Simulation summary

Heusler Co<sub>2</sub>FeSi, Ni-on-Fe substitution, substituted fraction x = 1/8 | PBEsol | substitution energy -0.13 eV
TaNbC<sub>2</sub> (R-3m), P-on-C substitution, substituted fraction x = 1/14 | r2SCAN | substitution energy 1.60 eV